Simulation summary

Formula & System & Method & Remark & O 1s core-level shift relative to the same atom in the defect-free structure [eV] & Initial-state term of ΔE$_{B}$(O 1s) relative to the same atom in the defect-free model [eV] & Final-state contribution to the O 1s core-level shift relative to the same atom without the defect [eV] \\
\hline
a-HfO$_{2}$/a-InGaZn$_{4}$O$_{7}$ stack & O atom (bonded to 1 O at 1.44 Å, 1 In at 2.13 Å and 1 Hf at 2.34 Å; bonded to the added In; 1.3 Å into the amorphous HfO2 from the interface) at In on Hf's site (charge +1; 0.6 Å into the amorphous HfO2 from the interface) in a stack & PBEsol ΔSCF on HSE06 geometries & atoms' shifts narrowly missed their lab check; one small model of the interface; includes a wider rearrangement of the stack & 2.71 & 2.72 & -0.01 \\